Computed values

amorphous phase of In-Ga-Zn-O with 4:1:1 cation stoichiometry, In atom (with a share of the trapped electrons; neighbours O at 2.09, 2.09 and 2.11 Å; nearest metal Ga at 2.61 Å; 2.21 Å from the defect) at an O vacancy holding one H (charge -1; as H on metal; the missing O was bonded to 3 In and 1 Ga; nearest metals In at 2.2 Å, In at 2.2 Å, Ga at 2.6 Å, In at 2.9 Å and In at 3.0 Å) by r²SCAN (remark: a learned potential made the glass; metals trap two of the electrons, and in HSE06 such forms are almost never as stable as charge +1; includes a lasting rearrangement of the glass) -> ns(defect) − ns(no defect) within the same atom's sphere 0.11
amorphous phase of In-Ga-Zn-O with 3:1:2 cation stoichiometry, In atom (with a share of the trapped electrons; neighbours O at 2.19, 2.20 and 2.21 Å; nearest metal Zn at 2.75 Å; 1.45 Å from the defect) at an O vacancy (charge 0; the missing O was bonded to 1 In, 1 Ga and 2 Zn; nearest metals In at 1.4 Å, Zn at 1.8 Å, Zn at 2.6 Å, Ga at 3.0 Å and Ga at 3.6 Å) by r²SCAN (remark: a learned potential made the glass) -> ns(defect) − ns(no defect) within the same atom's sphere 0.19
amorphous InGaZnO4 of low density (5.53 g/cm³), In atom (with a share of the trapped electrons; neighbours O at 2.10, 2.36, 2.55 and 2.60 Å; nearest metal In at 3.32 Å; 1.81 Å from the defect) at an O vacancy (charge 0; the missing O was bonded to 3 In; nearest metals In at 1.8 Å, In at 2.3 Å, In at 2.3 Å, Ga at 3.6 Å and Zn at 3.6 Å) by r²SCAN (remark: a learned potential made the glass) -> ns(defect) − ns(no defect) within the same atom's sphere 0.22
amorphous In-Ga-Zn oxide (In:Ga:Zn = 1:3:6), Ga atom (with a share of the trapped electrons; neighbours O at 1.88, 1.93 and 1.97 Å; nearest metal Zn at 2.97 Å; 1.75 Å from the defect) at an O vacancy (charge 0; the missing O was bonded to 1 In, 1 Ga and 1 Zn; nearest metals Ga at 1.7 Å, In at 1.8 Å, Zn at 2.5 Å, Zn at 3.3 Å and Zn at 3.5 Å) by r²SCAN (remark: a learned potential made the glass) -> ns(defect) − ns(no defect) within the same atom's sphere 0.10
amorphous In-Ga-Zn oxide (In:Ga:Zn = 5:1:3), In atom (with a share of the trapped electrons; neighbours O at 2.21, 2.21, 2.22, 2.22 and 2.27 Å; nearest metal In at 2.84 Å; 2.5 Å from the defect) at an O vacancy holding one H (charge -1; as H on metal; the missing O was bonded to 3 In and 1 Zn; nearest metals In at 1.9 Å, Zn at 2.3 Å, In at 2.3 Å, In at 2.5 Å and In at 3.7 Å) by r²SCAN (remark: a learned potential made the glass; it may ionize in a larger cell; metals trap two of the electrons, and in HSE06 such forms are almost never as stable as charge +1) -> ns(defect) − ns(no defect) within the same atom's sphere 0.08
amorphous phase of In-Ga-Zn-O with 3:1:1 cation stoichiometry, Ga atom (with a share of the trapped electrons; neighbours O at 1.87, 1.90 and 1.91 Å; nearest metal In at 2.73 Å; 1.7 Å from the defect) at an O vacancy (charge 0; the missing O was bonded to 2 In, 1 Ga and 1 Zn; nearest metals In at 1.4 Å, Ga at 1.7 Å, Zn at 2.5 Å, In at 2.5 Å and In at 3.7 Å) by r²SCAN (remark: a learned potential made the glass) -> ns(defect) − ns(no defect) within the same atom's sphere 0.07
amorphous In-Ga oxide (In:Ga = 1:2), In atom (with a share of the trapped electrons; neighbours O at 2.13, 2.24 and 2.28 Å; nearest metal In at 2.94 Å; 1.91 Å from the defect) at an O vacancy (charge 0; the missing O was bonded to 4 In; nearest metals In at 1.9 Å, In at 2.1 Å, In at 2.2 Å, Ga at 3.3 Å and In at 3.6 Å) by r²SCAN (remark: a learned potential made the glass) -> ns(defect) − ns(no defect) within the same atom's sphere 0.21
amorphous phase of In-Ga-Zn-O with 3:2:1 cation stoichiometry, In atom (with a share of the trapped electrons; neighbours O at 2.16, 2.21 and 2.46 Å; nearest metal Ga at 3.00 Å; 1.43 Å from the defect) at an O vacancy (charge 0; the missing O was bonded to 3 In and 1 Ga; nearest metals In at 1.4 Å, Ga at 2.1 Å, In at 2.3 Å, In at 2.6 Å and Zn at 3.3 Å) by r²SCAN (remark: a learned potential made the glass; it may ionize in a larger cell) -> ns(defect) − ns(no defect) within the same atom's sphere 0.27
indium zinc oxide (amorphous, 1 In per 3 Zn), Zn atom (with a share of the trapped electrons; neighbours O at 1.85, 1.89 and 2.04 Å; nearest metal Zn at 2.61 Å; 1.92 Å from the defect) at an O vacancy (charge 0; the missing O was bonded to 1 In and 3 Zn; nearest metals Zn at 1.7 Å, In at 1.9 Å, Zn at 1.9 Å, Zn at 2.2 Å and Zn at 3.0 Å) by r²SCAN (remark: a learned potential made the glass; it may ionize in a larger cell) -> ns(defect) − ns(no defect) within the same atom's sphere 0.05
amorphous In-Ga-Zn oxide (In:Ga:Zn = 4:2:3), In atom (with a share of the trapped electrons; neighbours O at 2.14, 2.15 and 2.24 Å; nearest metal Zn at 2.52 Å; 1.83 Å from the defect) at an O vacancy holding one H (charge -1; as H on metal; the missing O was bonded to 1 In, 1 Ga and 1 Zn; nearest metals Zn at 1.8 Å, In at 1.8 Å, In at 2.8 Å, In at 2.9 Å and Ga at 3.1 Å) by r²SCAN (remark: a learned potential made the glass; metals trap two of the electrons, and in HSE06 such forms are almost never as stable as charge +1) -> ns(defect) − ns(no defect) within the same atom's sphere 0.22
amorphous phase of In-Ga-Zn-O with 10:1:1 cation stoichiometry, In atom (with a share of the trapped electrons; neighbours O at 2.07, 2.16, 2.25 and 2.55 Å; nearest metal Ga at 2.57 Å; 5.26 Å from the defect) at interstitial H (charge -1; as a hydroxyl; nearest metals In at 2.6 Å, Ga at 2.7 Å, In at 2.7 Å, In at 3.1 Å and Zn at 3.2 Å) by r²SCAN (remark: a learned potential made the glass; metals trap two of the electrons, and in HSE06 such forms are almost never as stable as charge +1; includes a lasting rearrangement of the glass) -> ns(defect) − ns(no defect) within the same atom's sphere 0.13
amorphous In-Ga-Zn oxide (In:Ga:Zn = 2:1:2), Zn atom (with a share of the trapped electrons; neighbours O at 2.01 and 2.02 Å; nearest metal In at 2.87 Å; 1.52 Å from the defect) at an O vacancy (charge 0; the missing O was bonded to 2 In, 1 Ga and 1 Zn; nearest metals Zn at 1.5 Å, In at 1.9 Å, Ga at 2.5 Å, In at 2.6 Å and Zn at 3.1 Å) by r²SCAN (remark: a learned potential made the glass) -> ns(defect) − ns(no defect) within the same atom's sphere 0.09